Calculated properties

Task: estimate the PBE0-D3(BJ) result for gaseous MoHI2.
Answer: energy of the BS doublet above the quartet 65.1 kJ/mol

Task: estimate the ωB97M-V//PBE0-D3(BJ) result for gaseous CoCl2(NMe3).
Answer: energy of the BS doublet above the quartet 81.9 kJ/mol

Q: What does ωB97M-V//PBE0-D3(BJ) give for gaseous Mo(acac)3 (acac: acetylacetonato)?
A: The energy of the BS doublet above the quartet is 63.3 kJ/mol.

Task: estimate the ωB97M-V//PBE0-D3(BJ) result for gaseous IrBr2 (remark: spin-orbit coupling is treated only roughly).
Answer: energy of the BS doublet above the quartet 57.5 kJ/mol

Q: What does PBE0-D3(BJ) give for gaseous TaF2 (remark: a ground state's spin is unsure)?
A: The energy of the BS doublet above the quartet is 24.3 kJ/mol.

Q: What does PBE0-D3(BJ) give for gaseous MoOF?
A: The energy of the broken-symmetry doublet relative to the quartet is 52.0 kJ/mol.

Task: estimate the ωB97M-V//PBE0-D3(BJ) result for gaseous MoI3.
Answer: energy of the BS doublet above the quartet 65.9 kJ/mol

Task: estimate the ωB97M-V//PBE0-D3(BJ) result for gaseous ZrI (remark: spin-orbit coupling is treated only roughly).
Answer: energy of the BS doublet above the quartet 12.1 kJ/mol

Q: What does ωB97M-V//PBE0-D3(BJ) give for gaseous CoCl2(SMe2)?
A: The energy of the BS doublet above the quartet is 73.3 kJ/mol.

Q: What does PBE0-D3(BJ) give for gaseous CoCl2(CO) (remark: a ground state's spin is unsure)?
A: The energy of the BS doublet above the quartet is 42.5 kJ/mol.

Task: estimate the ωB97M(2)//PBE0-D3(BJ) result for gaseous MoOCl.
Answer: energy of the broken-symmetry doublet relative to the quartet 48.1 kJ/mol

Q: What does ωB97M(2)//PBE0-D3(BJ) give for gaseous RuI (remark: spin-orbit coupling is treated only roughly)?
A: The energy of the BS doublet above the quartet is 68.3 kJ/mol.

Q: What does ωB97M-V//PBE0-D3(BJ) give for gaseous TiCl?
A: The energy of the BS doublet above the quartet is 30.3 kJ/mol.

Q: What does PBE0-D3(BJ) give for gaseous IrF4?
A: The energy of the BS doublet above the quartet is 59.0 kJ/mol.

Q: What does r2SCAN-D4//PBE0-D3(BJ) give for gaseous CrCl3?
A: The energy of the BS doublet above the quartet is 58.1 kJ/mol.

Task: estimate the PBE0-D3(BJ) result for gaseous WBr3.
Answer: energy of the BS doublet above the quartet 59.4 kJ/mol

Q: What does ωB97M(2)//PBE0-D3(BJ) give for gaseous VCl2?
A: The energy of the BS doublet above the quartet is 80.6 kJ/mol.

Q: What does ωB97M-V//PBE0-D3(BJ) give for gaseous MoF3?
A: The energy of the BS doublet above the quartet is 59.5 kJ/mol.